According to DFT (r2SCAN), substitutional Mg on the Ir site at the Σ3 (112)[1-10] symmetric tilt grain boundary of CsCl-type IrAl (solute coverage of one atom per 0.88 nm²) (remark: not checked against measurements) has an E_seg at the most stable segregation site, relative to a substitutional site in bulk IrAl (negative if bound) of -0.89 eV.